Simulation summary

According to DFT-r2SCAN, the V_Ta⁰ defect (site 3 of 3) in monoclinic Ta₃MoAs₃P in Cm (24-atom host supercell) has a density of states within about 0.4 eV of the Fermi level of 0.340 states/eV per atom.